Formula	Case	Theory	Remark	Result
a-InGaZnO₄ (low density, 4.75 g/cc)	Zn atom (bonded to 4 O; 3.70 Å from the defect) at an O vacancy (charge +2; the missing O was bonded to 2 In and 2 Zn; nearest metals Zn at 1.9 Å, Zn at 2.3 Å, In at 2.3 Å, In at 3.0 Å and Zn at 3.3 Å)	r²SCAN	such values missed their lab check; a learned potential made the glass; the structure isn't a minimum in HSE06; includes a lasting rearrangement of the glass	nuclear quadrupole coupling constant C_Q of ⁶⁷Zn 24.5 MHz; asymmetry parameter η of the electric field gradient tensor 0.22
amorphous InZnO_x (In/Zn = 2/1)	Zn atom (bonded to 4 O; 1.87 Å from the defect) at an O vacancy (charge +2; the missing O was bonded to 3 In and 1 Zn; nearest metals Zn at 1.9 Å, In at 2.1 Å, In at 2.4 Å, In at 2.9 Å and In at 3.3 Å)	HSE06 on r2SCAN geometries	such values missed their lab check; a learned potential made the glass; includes a lasting rearrangement of the glass	nuclear quadrupole coupling constant C_Q of ⁶⁷Zn -12.0 MHz
amorphous Ga-Zn oxide (Ga:Zn = 1:1)	Zn atom (bonded to 5 O at 1.99 to 2.35 Å), defect-free, quenched sample 1	r2SCAN with semicore states	such values missed their lab check; a learned potential made the glass	nuclear quadrupole coupling constant C_Q of ⁶⁷Zn -14.9 MHz
amorphous multicomponent oxide with In, Ga and Zn cations in a mole ratio of 3:2:1	Zn atom (bonded to 5 O at 2.01 to 2.16 Å), defect-free, melt-quenched sample 1	HSE06 on r2SCAN geometries	such values missed their lab check; a learned potential made the glass	nuclear quadrupole coupling constant C_Q of ⁶⁷Zn -12.4 MHz
amorphous GaZnO_x (Ga/Zn = 1/2)	Zn atom (bonded to 4 O; 3.70 Å from the defect) at an O vacancy (charge 0; the missing O was bonded to 2 Ga and 2 Zn; nearest metals Ga at 1.6 Å, Ga at 1.7 Å, Zn at 2.6 Å, Zn at 2.8 Å and Zn at 3.3 Å)	LAK on r2SCAN geometries	such values missed their lab check; a learned potential made the glass; includes a lasting rearrangement of the glass	nuclear quadrupole coupling constant C_Q of ⁶⁷Zn 22.8 MHz
amorphous InZnO_x (In/Zn = 1/5)	Zn atom (neighbours O at 1.92, 1.97, 1.99 and 2.02 Å; nearest metal Zn at 2.71 Å; 2.52 Å from the defect) at interstitial H (charge +1; as a hydroxyl; nearest metals Zn at 2.4 Å, Zn at 2.4 Å, Zn at 2.4 Å, Zn at 2.5 Å and Zn at 2.5 Å)	HSE06 on r2SCAN geometries	such values missed their lab check; a learned potential made the glass	nuclear quadrupole coupling constant C_Q of ⁶⁷Zn -17.6 MHz; asymmetry parameter η of the electric field gradient tensor 0.53
amorphous multicomponent oxide with In, Ga and Zn cations in a mole ratio of 3:1:2	Zn atom (bonded to 4 O; 3.62 Å from the defect) at interstitial H (charge +1; as a hydroxyl; nearest metals Zn at 2.4 Å, In at 2.5 Å, In at 2.7 Å, Ga at 3.0 Å and In at 3.0 Å)	r²SCAN	such values missed their lab check; a learned potential made the glass	nuclear quadrupole coupling constant C_Q of ⁶⁷Zn 21.8 MHz; asymmetry parameter η of the electric field gradient tensor 0.65
amorphous In-Ga-Zn oxide (In:Ga:Zn = 4:2:3)	Zn atom (bonded to 4 O; 3.42 Å from the defect) at interstitial H (charge -1; as H on metal; nearest metals In at 1.8 Å, Zn at 2.3 Å, In at 2.8 Å, Zn at 3.0 Å and Zn at 3.1 Å)	HSE06 on r2SCAN geometries	such values missed their lab check; a learned potential made the glass; usually not the lowest form at this charge	nuclear quadrupole coupling constant C_Q of ⁶⁷Zn 28.2 MHz